Simulation summary

Crystal, Symmetry, Theory, Bulk modulus [GPa]
Se2Si, "P-3m1, No. 164", rVV10, 40
Ni9SbSn2, "P4/mmm, No. 123", MACE-MPA-0 (machine-learned potential), 169
Cd4S3Te, Pm, PET-OMat-S (machine-learned potential), 47
VNb2CN2, P-3m1, MACE-MPA-0 (machine-learned potential), 273